{"formula": "BeZn2S2Te", "sg": "Imm2", "case": "(010) facet, 3.9 Å thin film", "xc": "PBE+D3(BJ)", "CBM depth below vacuum [eV]": 2.8}
{"formula": "Y2ScInN4", "sg": "C2/m", "case": "(010) facet, 5.0 Å thin film", "xc": "GGA-PBEsol", "CBM depth below vacuum [eV]": 3.3}
{"formula": "In2AlAs2Sb", "sg": "Imm2", "case": "(100) surface, 4.3 Å film", "xc": "DFT-LDA", "CBM depth below vacuum [eV]": 4.0}
{"formula": "monoclinic AlGaO3", "sg": "C2/m", "case": "(100) facet, 20.9 Å thin film", "xc": "GGA-PBEsol", "CBM depth below vacuum [eV]": 4.3}
{"formula": "CrSiTe3", "case": "2D sheet", "xc": "GGA-PBEsol", "CBM depth below vacuum [eV]": 4.6}
{"formula": "orthorhombic ZnGeN2", "case": "(100) facet, 13.6 Å thin film", "xc": "PBEsol+D3", "CBM depth below vacuum [eV]": 4.3}
{"formula": "Mg3ZnO4", "sg": "P3m1", "case": "(11-20) facet, 8.2 Å thin film", "xc": "WC", "CBM depth below vacuum [eV]": 3.0}
{"formula": "wurtzite HgSe", "case": "(11-20) facet, 8.9 Å thin film", "xc": "GGA-PBE", "CBM depth below vacuum [eV]": 4.7}
{"formula": "berndtite (SnS2)", "sg": "P-3m1", "case": "2D sheet, thickness of 3 layers", "xc": "r²SCAN+D3(BJ)", "CBM depth below vacuum [eV]": 5.2, "measured": "SnS2 (P-3m1): electron affinity 4.16 eV (single crystal, 300 K, slight surface contamination, possible band bending, XPS and IPES)"}
{"formula": "SnGeH", "case": "2D sheet", "xc": "GGA-PBE", "CBM depth below vacuum [eV]": 4.6}
{"formula": "HfTiAs2Br2", "sg": "Pm", "case": "sheet, 1 layer", "xc": "DFT-LDA", "remark": "doubtful", "CBM depth below vacuum [eV]": 3.7}
{"formula": "SnGeSe2", "sg": "P2_1/m", "case": "2D sheet, thickness of 3 layers", "xc": "rev-vdW-DF2", "remark": "doubtful", "CBM depth below vacuum [eV]": 3.7}